First-principles data

* Sc2Zn3 (space group I4/mmm): r²SCAN transport spin polarization (negative if minority spins dominate) 0.00 %, ħω_p (minimum over directions) 2.79 eV, max. eigenvalue of the ω_p tensor 4.31 eV, resistivity scaling figure of merit ρ_0 × λ 17.6 10⁻¹⁶ Ω m², minimum ρλ over the transport axes 14.9 10⁻¹⁶ Ω m², resistivity times electron mean free path along the axis where the product is largest 27.5 10⁻¹⁶ Ω m²
* Sc3Ir2 (space group I4/mmm): r2SCAN+rVV10 transport spin polarization (negative if minority spins dominate) 0.00 %, root mean square Fermi velocity 4.35 10⁵ m/s, ħω_p (minimum over directions) 2.61 eV, resistivity scaling figure of merit ρ_0 × λ 17.5 10⁻¹⁶ Ω m², minimum ρλ over the transport axes 9.5 10⁻¹⁶ Ω m², resistivity times electron mean free path along the axis where the product is largest 30.6 10⁻¹⁶ Ω m²
* IrBi3 (space group Pnma): r2SCAN+D4 transport spin polarization (negative if minority spins dominate) 0.00 %, root mean square Fermi velocity 3.94 10⁵ m/s, ħω_p (minimum over directions) 2.25 eV, maximum plasma frequency 3.57 eV, resistivity scaling figure of merit ρ_0 × λ 25.8 10⁻¹⁶ Ω m², minimum ρλ over the transport axes 17.1 10⁻¹⁶ Ω m²
* La3Bi2Se (space group Immm): r²SCAN transport spin polarization (negative if minority spins dominate) 0.00 %, ħω_p (minimum over directions) 2.88 eV, max. eigenvalue of the ω_p tensor 3.30 eV, resistivity scaling figure of merit ρ_0 × λ 30.5 10⁻¹⁶ Ω m², minimum ρλ over the transport axes 27.5 10⁻¹⁶ Ω m², resistivity times electron mean free path along the axis where the product is largest 35.1 10⁻¹⁶ Ω m²
* GST415 (space group Immm): r2SCAN+rVV10 transport spin polarization (negative if minority spins dominate) 0.00 %, root mean square Fermi velocity 6.80 10⁵ m/s, ħω_p (minimum over directions) 4.21 eV, resistivity scaling figure of merit ρ_0 × λ 20.1 10⁻¹⁶ Ω m², minimum ρλ over the transport axes 18.9 10⁻¹⁶ Ω m², resistivity times electron mean free path along the axis where the product is largest 22.2 10⁻¹⁶ Ω m²
* Co2Ga2Ge (space group P-3m1): r²SCAN transport spin polarization (negative if minority spins dominate) 0.00 %, ħω_p (minimum over directions) 3.77 eV, max. eigenvalue of the ω_p tensor 5.12 eV, resistivity scaling figure of merit ρ_0 × λ 10.1 10⁻¹⁶ Ω m², minimum ρλ over the transport axes 8.6 10⁻¹⁶ Ω m², resistivity times electron mean free path along the axis where the product is largest 15.7 10⁻¹⁶ Ω m²